Calculated properties

Zn2SiO5 [Cm], Al substituting for Zn, 1 in 8 / MACE-MPA-0 (machine-learned potential) / substitution energy: -3.85 eV
KH4F5 [I41/a], Se-on-F substitution (3-fold site), 1/20 substitution / LDA (remark: doubtful: it includes the strain energy of another functional's geometry) / substitution energy: 5.92 eV
lithium niobate-type ZnGeO3, As-on-Ge substitution, 1/8 substitution / r²SCAN+D3(BJ) / substitution energy: 3.08 eV
In6PAs2Sb3 [P3m1], Si-on-As substitution (site 2 of 2), 1/6 substitution / PBEsol / substitution energy: 1.17 eV
Ti4RuNi3 [P4/mmm], Co substituting for Ru, 1 in 4 / SOGGA (remark: doubtful: it includes the strain energy of another functional's geometry) / substitution energy: 0.50 eV
titanium tantalum carbide Ti3TaC [C2/m], B-on-C substitution, 1/6 substitution / HSE06 / substitution energy: 1.27 eV
Pb4SnSe2Te3 [C2/m], As substituting for Te (site 2 of 2), 1 in 9 / HSE06 (remark: doubtful: it includes the strain energy of another functional's geometry) / substitution energy: 1.36 eV
calcium yttrium selenide CaY2Se4 [P2/m], I-on-Se substitution (5-fold site), 1/16 substitution / LDA (remark: doubtful: it includes the strain energy of another functional's geometry) / substitution energy: 0.66 eV
Ga6As5Sb [Pmm2], Si-on-As substitution (site 2 of 3), 1/20 substitution / PBEsol (remark: doubtful) / substitution energy: 0.98 eV
γ-GaSe [R3m], Cr-on-Ga substitution (site 1 of 2), 1/14 substitution / HSE06+D3(BJ) (remark: doubtful: it includes the strain energy of another functional's geometry) / substitution energy: 1.42 eV
intermetallic LaPtCu4 [P-6m2], Ag-on-Pt substitution, 1/6 substitution / PBEsol / substitution energy: 1.47 eV
Pd3In [Pm-3m], Bi substituting for In, 1 in 8 / r2SCAN (remark: doubtful) / substitution energy: 0.65 eV